Computed values

crystal  symmetry  method  lowest optical phonon at the zone centre (negative if imaginary) [cm⁻¹]
GaAlBi2  P3m1  DFT-PBE  28.23